compound & symmetry & system & method & result \\
\hline
Cd2PtAg & Pmmm & same cell size and shape as Mg2PtAg & HSE06 & density of states within about 0.2 eV of the Fermi level 0.247 states/eV per atom; mean Fermi velocity 11.52 10⁵ m/s \\
MoPt3 & I4/mmm & - & WC & density of states within about 0.2 eV of the Fermi level 0.773 states/eV per atom; mean Fermi velocity 4.311 10⁵ m/s \\
GaAl3N3As & P3m1 & -2.4% isotropic strain within the (0001) plane & N12 & density of states within about 0.2 eV of the Fermi level 0.323 states/eV per atom; mean in-plane stress, positive in tension -1.222 GPa \\
hcp Ru & P63/mmc & - & AM05 & density of states within about 0.2 eV of the Fermi level 0.766 states/eV per atom; mean Fermi velocity 6.743 10⁵ m/s \\